Simulation summary

[DFT (r2SCAN)] InMo3F12 [P21/c]: volume per atom = 14.3 Å3/atom
[DFT (r2SCAN)] Fe₁₈C₅ [No. 149]: volume per atom = 10.5 Å3/atom